{"formula": "wurtzite gallium nitride", "case": "Na at the Ga position, charge -1, spin 1/2, about Cs symmetry, nucleus: Ga with 4 N at 1.93 to 1.95 Å, 1.95 Å from the atom with the most spin", "xc": "HSE06", "remark": "the isotropic part lacks core polarization", "isotropic ⁶⁹Ga hyperfine coupling a [MHz]": -91.4, "axial ⁶⁹Ga hyperfine coupling b (A∥ = a + 2b) [MHz]": 2.49}